Calculated properties

We ran r2SCAN+rVV10 on the reaction H2S(g) → SH* + H* (dissociative adsorption; SH goes to the Ga atom and H to the As atom) at two top atoms that face each other across a trough (bare Ga and bare As) on clean GaAs(110) surface (1.35 nm² simulation cell) and found that its formed S-Ga bond length in the final state (FS) is 2.27 Å and its formed H-As bond length in the final state (FS) is 1.51 Å.